DFT results

r2SCAN+D4 run on La2PAs (#123) finished: E_form = -1.84 eV/atom
TM run on FrKLuAgCl6 (F-43m) finished: E_form = -1.90 eV/atom
DFT-r2SCAN run on AgGe2As3 (#44) finished: E_form = 0.01 eV/atom
rev-vdW-DF2 run on GaAuSe2 (#166) finished: E_form = -0.20 eV/atom
DFT-PBEsol run on Cs2RbCd12As9 (Cmmm) finished: E_form = -0.22 eV/atom
r2SCAN+rVV10 run on Al2ZnCuY (#107) (remark: doubtful: it includes the strain energy of another functional's geometry) finished: E_form = -0.48 eV/atom
optB88-vdW run on Zr3Ge4 (Cmcm) (remark: doubtful: it includes the strain energy of another functional's geometry) finished: E_form = -0.61 eV/atom
MACE-MPA-0 (machine-learned potential) run on PtIrLaCa (#38) finished: E_form = -0.76 eV/atom